At the HSE06 on r²SCAN geometries level, an O atom (bonded to 2 In and 2 Zn; 2.73 Å from the defect) at an O vacancy (charge 0; the missing O was bonded to 2 In and 2 Zn; nearest metals Zn at 1.7 Å, In at 1.8 Å, In at 2.1 Å, Zn at 2.9 Å and Zn at 3.5 Å) in a-InZnO (In:Zn = 1:2) (remark: such values missed their lab check; a learned potential made the glass; it may ionize in a larger cell) shows a quadrupole coupling C_Q of ¹⁷O of 1.82 MHz.
At the r²SCAN+rVV10 level, the etch step (*Si)2(*SiH)Ge(OH) + H2O(g) → (*Si)(*SiH)Ge(OH)2 + *SiH (H2O breaking the Ge-Si back bond) on H-terminated Si₀.₅Ge₀.₅(100)-(2×1) with one H per dimer atom (Ge center, neighbors before reaction O (1.81 Å), Si (2.40 Å), Si (2.42 Å) and Si (2.46 Å), scission of the 2.42 Å bond, 1.22 nm² cell) (remark: one random arrangement of the alloy) shows a change in the cell's outward dipole (at the transition state, from the surface before the step) of 0.20 e Å, a Hirshfeld charge of the reacting Si atom (at the transition state) of -0.08 e, a Hirshfeld charge of the reacting Ge atom (at the transition state) of 0.29 e, a Hirshfeld charge of the reacting O atom (at the transition state) of -0.19 e, a Hirshfeld charge of the reacting H atom (at the transition state) of 0.04 e and a change in the cell's outward dipole (with the products adsorbed, from the surface before the step) of 0.04 e Å.
At the ωB97M-V//ωB97X-D3(BJ) level, gaseous RhF3⁻ (doublet, anion of: rhodium trifluoride) (remark: a ground state's spin is unsure) shows an electronic energy of the quartet relative to the doublet of 0.08 eV.
At the transition-state theory on optB88-vdW//r²SCAN+rVV10 level, the reaction Mo(NMe2)4 → Mo(NMe2)3* + NMe2* (Mo(NMe2)4 = tetrakis(dimethylamido)molybdenum) at a full inhibitor layer of aniline (bound by aniline → C6H6N* + ½ H2; 2.6 per nm²) on clean (110) surface of molybdenum (A = 1.54 nm², P = 10 Pa) (remark: not checked against measurements; a structure isn't fully relaxed; from a constrained structure, not a true saddle; with estimated vibrations) shows a log10 of the rate constant of the reaction from the adsorbed state in s⁻¹ (250 °C) of -30.4.
At the LDA level, Ca-doped, O-deficient Pca2_1 Hf₀.₅Zr₀.₅O₂ with Ca on 3.12% of cation sites and O vacancies on 1.56% (charge-compensating) plus 1.56% (uncompensated) of the O sites (zero external stress, single Zr₁₆Hf₁₅CaO₆₂ SQS cell, concerted ferroelectric switching via tetragonal geometry) (remark: not checked against measurements) shows a switching barrier of 47.9 meV per formula unit, an energy of the reversed state relative to the start, with the dopants left in place of 21.9 meV per formula unit and a spontaneous polarization (half the charge switched along c) of 51.4 μC/cm².
At the r²SCAN + Boltzmann transport with a constant mean free path level, Cs5Cd2Tl11 (space group Amm2) (r2SCAN structure, axes a < c < b) (remark: this method missed its lab check; so anisotropic that a polycrystal's value can lie far from the mean) shows an ordinary weak-field Hall coefficient at 295 K (negative if electron-like) (field along a) of 147 ×10⁻¹⁰ m³/C, an ordinary weak-field Hall coefficient at 295 K (negative if electron-like) (field along b) of 69.1 ×10⁻¹⁰ m³/C, an ordinary weak-field Hall coefficient at 295 K (negative if electron-like) (field along c) of 55.1 ×10⁻¹⁰ m³/C and an ordinary weak-field Hall coefficient at 295 K (negative if electron-like) (averaged over directions) of 90.4 ×10⁻¹⁰ m³/C.
At the ωB97M-V//r²SCAN+rVV10 level, the reaction PH3 → PH2* + H* on a-HfO₂ slab with 6.7 surface OH per nm² (1.19 nm² periodic slab model) (remark: r2SCAN+rVV10 missed its lab check on barriers; a lower path may exist; one patch of a glass that a learned potential made; other bonds change too) shows an activation barrier (from the adsorbed state) of 2.20 eV and a transition-state energy (relative to the separated reactants) of 1.59 eV.
According to r²SCAN-D4/SMD//B3LYP-D4 with no outer waters, the aqueous half-reaction [MoOCl2(H2O)3] + H⁺ + e⁻ ⇌ [MoCl2(OH)(H2O)3] (remark: the same calculation in ωB97M-V/SMD missed its lab check; the method's mean absolute error on like measurements is 0.26 V) has a standard reduction potential vs SHE of 0.01 V.
According to r²SCAN ΔSCF on r²SCAN+rVV10 geometries, a surface Si atom (bonded to 3 O, and to O of the adsorbate; 1.5 Å below the adsorbate-free surface's top heavy atom) beside reacted Si(OEt)4 (split into C6H15O3Si (on O) and C2H5O (on Si)) on dried amorphous SiO2, with strained, exposed Si and 1.4 free OH per nm² (coverage 0.69 per nm²) (remark: its lab check passed, but had no case like this; one small patch, and a learned potential made the glass; the surface is metastable, as it has a lower form; other products may be lower) has a core-level Si 2p3/2 binding energy (from the vacuum level of the adsorbate-free surface, calibrated to one measured line) of 109.03 eV, a core-level Si 2p3/2 binding-energy shift (relative to the substrate's own line) of 0.22 eV, an initial-state part of the Si 2p3/2 shift (relative to the substrate's own line) of 0.33 eV and a final-state (screening) part of the Si 2p3/2 shift (relative to the substrate's own line) of -0.11 eV.
At the r²SCAN+rVV10//rev-vdW-DF2 level, Rh(acac)(CO)2 adsorbed on Rh(111) precovered with 10.2 O per nm² (1.57 nm² cell, acac: acetylacetonate) (remark: the same calculation in rev-vdW-DF2 missed its lab check on clean surfaces; the slab's lower magnetic state isn't used; it binds differently on the clean surface) shows a change in adsorption energy from the clean surface (positive if weaker) of 2.56 eV.
At the ωB97M-V//ωB97X-D3(BJ) level, the gas-phase dissociative electron attachment e⁻ + 4-NCC6H4NH2 → C7H4N⁻ (SMILES N#Cc1cc[c]cc1) + NH2 (parent molecule: 4-aminobenzonitrile) (remark: not checked against measurements) shows a thermochemical threshold energy at 0 K of 2.77 eV.
At the HSE level, N replacing O, plus added F, near the interface of an amorphous Al₂O₃ layer on amorphous InGaZnO₄ (depth in a-InGaZnO₄ = 0.2 Å, relative to interface 1) (remark: one site in one model; a metastable level; the glass itself may hold the carrier; includes a wider rearrangement of the stack; this method missed its lab check) shows a transition level above valence band of amorphous InGaZnO4 (+2/+1) of 2.39 eV.